First-principles data

Calculations on YAgSi in #189 with r2SCAN, with independent particles yield an imaginary part of the film's refractive index at 248 nm of 2.17 and a n_film(248 nm) of 1.69.
Calculations on Mn2VO5 in C2/c with r2SCAN+U with the gap of HSE06, with independent particles yield an imaginary part of the film's refractive index at 248 nm of 0.96 and a n_film(248 nm) of 2.64.